According to DFT-r2SCAN, Y₃MgRu (#69) has an average Bader volume of Y of 21.0 Å3, an average Bader volume of Mg of 33.4 Å3 and an average Bader volume of Ru of 34.4 Å3.
According to DFT-r2SCAN, LiAgGeF₆ (#163) has an average Bader volume of Li of 2.9 Å3, an average Bader volume of Ag of 20.4 Å3, an average Bader volume of Ge of 5.5 Å3 and an average Bader volume of F of 14.5 Å3.
At the DFT-r2SCAN level, Sr₂ScIr₄Sn₃ (#115) shows an average Bader volume of Sr of 18.5 Å3, an average Bader volume of Sc of 11.5 Å3, an average Bader volume of Ir of 27.5 Å3 and an average Bader volume of Sn of 20.8 Å3.
At the DFT-r2SCAN level, La5PdSn2 (Pbam) shows an average Bader volume of La of 27.5 Å3, an average Bader volume of Pd of 36.1 Å3 and an average Bader volume of Sn of 43.4 Å3.
At the r2SCAN+U+rVV10 level, Rb₃V₂Br₉ (#194) shows an average Bader volume of Rb of 28.7 Å3, an average Bader volume of V of 10.2 Å3 and an average Bader volume of Br of 36.1 Å3.
According to r2SCAN+rVV10, Er(OH)2Cl (P21/m) has an average Bader volume of Er of 12.6 Å3, an average Bader volume of O of 12.7 Å3, an average Bader volume of H of 2.1 Å3 and an average Bader volume of Cl of 25.9 Å3.
At the DFT-r2SCAN level, Ba₂MgAu₆Si (#166) shows an average Bader volume of Ba of 28.3 Å3, an average Bader volume of Mg of 6.2 Å3, an average Bader volume of Au of 28.4 Å3 and an average Bader volume of Si of 11.5 Å3.
According to r2SCAN+U, Na₄NiRuO₆ (#5) has an average Bader volume of Na of 7.5 Å3, an average Bader volume of Ni of 8.4 Å3, an average Bader volume of Ru of 10.0 Å3 and an average Bader volume of O of 13.5 Å3.